wurtzite ZnO [P6<sub>3</sub>mc, no. 186], Zn vacancy adjacent to the O vacancy, charge +2, spin 1, about Cs symmetry, nucleus: O with 4 Zn at 1.95 to 1.98 Å, 3.04 Å from the atom with the most spin, mean of 2 alike, the higher in isotropic coupling's size of 2 such; HSE06; p contribution to the site's PAW-sphere spin magnetisation: 0.029 electrons
zinc-blende InP [F-43m], vacancy of P next to interstitial H, charge 0; r2SCAN (remark: the vacancy's electrons may be shared out unevenly); mean Bader charge on 2 In atoms at 2.2 Å from the defect centre: 0.83 e; mean Bader charge on 2 In atoms at 2.7 Å from the defect centre: 0.58 e; mean Bader charge on 4 P atoms at 3.8 Å from the defect centre: -0.81 e; mean Bader charge on 2 P atoms at 3.9 Å from the defect centre: -0.81 e; mean Bader charge on 2 P atoms at 4.0 Å from the defect centre: -0.82 e; mean Bader charge on 2 In atoms at 4.4 Å from the defect centre: 0.82 e
Al<sub>3</sub>Nb [I4/mmm, no. 139], F substituting for Al in an off-center position, the 2b Al site, D022 structure; r2SCAN; ΔV<sub>rel</sub>, 256-site supercell: 3.7 Å³; distance from the point-defect atom to the closest aluminum atom: 1.88 Å; displacement of the F defect atom from its site center: 1.11 Å; Bader charge on the F point-defect atom: -0.94 e
2H-MoS<sub>2</sub> [P6<sub>3</sub>/mmc, no. 194], substitutional Cr on the Mo site; r2SCAN+rVV10; chromium Bader net charge at a total defect charge of 0: 1.20 e; chromium Bader net charge at a total defect charge of -1: 1.24 e
single gas-phase pair of neutral W and Bi atoms, lowest electronic state found, relative to the separate atoms; scalar-relativistic CCSD(T) (remark: not checked against measurements); V(r = 1 Å): 359.9 eV; V(r = 1.1 Å): 232.3 eV
ZnCl<sub>2</sub> on am-InGaZnO<sub>4</sub> with a surface OH concentration of 6.9×10¹⁴ cm⁻², coverage 0.86 per nm², intact; r2SCAN+rVV10 (remark: one small patch, and a learned potential made the glass; the surface is metastable, as it has a lower form; a bond of the surface opens); energy cost of deforming the surface to its adsorbed geometry: 1.83 eV; distortion energy of the adsorbate, E<sub>dist</sub>,ads: 1.43 eV; adsorbate-surface interaction energy E<sub>int</sub> at the adsorbed geometry: -5.48 eV; nonlocal correlation contribution to the adsorption energy (dispersion): -0.37 eV; ΔZPE of adsorption: 0.03 eV; largest harmonic wavenumber of the adsorbed species: 312 cm-1
Si [Fd-3m, no. 227], Si recoil, bonded to 4 Si, 144-atom cell at 0 K, kicked along [0.69 1 -0.38], 54° from pointing at a bonded neighbour, on a line that passes 1.2 Å from the Si atom 4.3 Å ahead; r2SCAN molecular dynamics (remark: not checked against measurements; may be too low, as the damage wasn't relaxed); minimum recoil energy to leave any persistent lattice defect: 11.4 eV; TDE for Frenkel pair production (PKA or any other atom): 11.4 eV
Si-terminated NbSi<sub>2</sub>(10-12) slab with B substituted at one Si site 0.4 Å below the surface, B relaxes off the site; RPBE on rescaled rev-vdW-DF2 geometries (remark: the same calculation in rev-vdW-DF2 missed its lab check on pure metals); substitution energy of B for Si (B referenced to gas-phase BH<sub>3</sub> minus 3/2 H<sub>2</sub>, Si to solid Si): -0.06 eV; segregation energy relative to the equivalent site 4.1 Å below the surface (negative if this site is favored): -0.91 eV